Simulation summary

| Compound | Symmetry | System | Functional | Remark | Result |
|---|---|---|---|---|---|
| adsorbed NbCl5 on the Si-terminated (10-12) surface of NbSi2 at a preadsorbed Si coverage of 13.7 atoms nm⁻² | - | lateral cell area: 1.53 nm² | RPBE//rev-vdW-DF2 | the same calculation in rev-vdW-DF2 missed its lab check on clean surfaces; a ligand has nearly left the adsorbed molecule; the layer has a lower arrangement that the search missed | binding energy to the surface (negative if bound) -0.41 eV |
| amorphous In-Ga-Zn-O (In:Ga:Zn = 2:2:1) | - | O atom (neighbours In at 2.04 Å (which has 5 O), In at 2.09 Å (5 O), Zn at 2.31 Å (6 O), In at 2.37 Å (6 O)), defect-free quenched configuration #6, spectral broadening 1 eV, measured ZnO peak used as the energy calibration standard | LAK with a full core hole on r²SCAN geometries | such values missed their lab check; a learned potential made the glass | photon energy at which the O K-edge absorption cross section first reaches 0.25 Mb 530.95 eV; center of gravity of the O K-edge absorption from 528 to 548 eV 538.29 eV; position of the 1st of 4 absorption peaks at the O K edge 532.0 eV; E_peak (O K-edge XAS, 2nd of 4 peaks) 533.8 eV; oxygen K-edge NEXAFS peak position (3rd peak out of 4) 538.0 eV; O K-edge NEXAFS peak position (4th of 4) 543.5 eV |
| adsorbed HI on Mo(110) with preadsorbed N(CH3)2 at 4.5 per nm² | - | lateral cell area: 1.12 nm² | rev-vdW-DF2 | this method missed its lab check on clean surfaces; the layer rearranges into a higher form than its reference, and a lower one may exist | binding energy to the surface (negative if bound) -0.43 eV |
| the reactant complex of the gas-phase ligand exchange MoBr4 + SiH2Cl2 → MoHBr3 + SiHBrCl2 | - | triplet | ωB97X-D3(BJ) | - | Mo–Br separation for the bond that undergoes scission in the reaction 2.38 angstrom; Mayer bond order for the molybdenum–bromine bond that undergoes cleavage in the reaction 1.11; Si–H separation for the bond that undergoes scission in the reaction 1.47 angstrom; Mayer bond order for the silicon–hydrogen bond that undergoes cleavage in the reaction 0.95; d(Mo–H) for the bond formed by the reaction 3.50 angstrom; bond order (Mayer) of the Mo–H bond formed on going from reactants to products 0.00 |
| vanadium adatom on ruthenium (10-10) | - | - | transition-state theory on RPBE with PBEsol's prefactor | the same calculation in r2SCAN+rVV10 missed its lab check on barriers; the slab's magnetism may be an artefact | jump rate per path along the easiest diffusion direction at 25 °C 9.9e+07 s⁻¹; jump rate per path along the easiest diffusion direction at 100 °C 8.3e+08 s⁻¹; jump rate per path along the easiest diffusion direction at 250 °C 9.3e+09 s⁻¹; jump rate per path along the easiest diffusion direction at 400 °C 3.6e+10 s⁻¹ |
| a free-standing (001) film of 6 cation layers cut from polar orthorhombic (Pca21) HfO2 | - | polar axis c, 1×2 cell, with 2 × (OH⁻ added on the positive face and H⁺ added on the negative face), doped with 1 Be for Hf and 1 O vacancy per 52 Å² cell, dopants in the outermost cation layer at the polarization's positive face | r²SCAN+rVV10 | not checked against measurements; includes a lasting rearrangement of the host | mean bond-vector displacement upon doping in cation plane 1, counted from the positive polarization face 0.87 angstrom; mean bond-vector displacement upon doping in cation plane 2, counted from the positive polarization face 0.15 angstrom; mean bond-vector displacement upon doping in cation plane 3, counted from the positive polarization face 0.05 angstrom; mean bond-vector displacement upon doping in cation plane 4, counted from the positive polarization face 0.02 angstrom; mean bond-vector displacement upon doping in cation plane 5, counted from the positive polarization face 0.01 angstrom; mean bond-vector displacement upon doping in cation plane 6, counted from the positive polarization face 0.01 angstrom |
| zircon (O4SiZr) | - | complex formed by Si-site P and O-site N, ground-state structure at each charge state q | DD-r²SCAN | the supercell may bias an open shell's anisotropy; not checked against measurements | dE_f/dε_∥ ((001) biaxial strain, tension positive, charge state +1, EF = E_VBM) -45 meV/%; strain derivative of the defect formation energy for uniaxial stress along [100] (tensile strain positive), charge state +1, EF at the VBM, minimum over defect orientations -38 meV/%; upper limit over orientations of the formation energy vs. tensile strain slope, uniaxial stress along [100], charge +1, Fermi energy at the valence band edge -5 meV/% |
| the reaction Ni(dmap)2(g) + 3 Al(CH3)3(g) → NiAl(s) + 2 Al(dmap)(CH3)2(g) + 5 CH3(g) | - | dmap: 1-dimethylamino-2-propoxide | CCSD(T) with measured sublimation enthalpies and rev-vdW-DF2's formation energy of the solid | - | reaction enthalpy at 298 K 3.33 eV |
| near-interface Si dangling bond with three Si back-bonds at HfO2/Si(001) | - | 0.7 Å into the Si from interface 2, the lower (001) face of Si against HfO2, total charge -1, reaction: Si-H + H in a bond of the channel → bare Si + H2 | HISS + transition-state theory with a kT/h prefactor | one path at one site in one model; only one step of a longer route, starting from an intermediate; the same calculation in HSE06 missed its lab check | log10(kf/s⁻¹) with zero-point energy correction at 125 °C -0.3; log10(kf/s⁻¹) with zero-point energy correction at 400 °C 5.3 |
| wurtzite BeO | - | complex formed by Be-site B and Be-site B, net charge 0 e | r²SCAN | - | Be Bader charge (one atom, 4.0 Å from the defect center) 1.72 e; Be Bader charge (one atom, 4.5 Å from the defect center) 1.72 e |
| oxidative addition reaction Rh(Me-amd)(CO)2(g) + HBr(g) → RhH(Me-amd)Br(CO)2(g) | - | Me-amd: N,N'-dimethylacetamidinate | ωB97X-D3(BJ) | the path may end in a higher isomer of the product | reaction entropy ΔSr (298 K, 1 bar) -159.9 J/(mol K); ΔZPE_rxn 11.4 kJ/mol |
| C | #227 | S substitutional, charge -1, spin 1/2, about C2v symmetry, nucleus: C with 4 C at 1.52 to 1.55 Å, 3.75 Å from the atom with the most spin, mean of 4 alike | r²SCAN on HSE06 geometries | probably depends on the cell's size | net spin within the atom's Voronoi cell 0.012 electrons |
| HfN | #225 | Ca diffusion via vacancies, substitutional on the Hf site, paired with a Hf vacancy, chemical potentials limited by the elemental phases or spontaneous vacancy formation, competing compounds neglected | r²SCAN | this method missed its lab check; diffusion in real samples may be far faster | activation energy for diffusion including vacancy formation in the hafnium-rich limit 5.62 eV; activation energy for diffusion including vacancy formation in the nitrogen-rich limit 4.73 eV |
| the reaction Al(acac)Cl* → Al(acac)* + Cl* on Al/Cu-terminated η2-CuAl(001) (axes b < c < a) | - | acac: acetylacetonate | rev-vdW-DF2 | this method missed its lab check | ETS − EIS, with the adsorbed reactant as initial state 0.63 eV |
| AlIr | #221 | Mg diffusion via vacancies, substituting for Ir, as a complex with a vacant Ir site | RPBE on r²SCAN geometries | not checked against measurements | binding energy of the solute–vacancy pair (positive values mean binding) 0.10 eV |
| amorphous In-Ga-Zn-O (In:Ga:Zn = 2:1:3) | - | H atom (of a hydroxyl; nearest O at 0.994 and 1.72 Å; its O has In at 2.15 Å (which has 6 O), In at 2.17 Å (5 O), In at 2.40 Å (6 O)) at interstitial H (charge +1; as a hydroxyl; nearest metals In at 2.6 Å, Ga at 2.6 Å, In at 2.7 Å, In at 3.1 Å and In at 3.2 Å) | r²SCAN | such values missed their lab check, which had only other elements; a learned potential made the glass; includes a lasting rearrangement of the glass | C_Q(²H) 0.206 MHz; EFG tensor asymmetry 0.06 |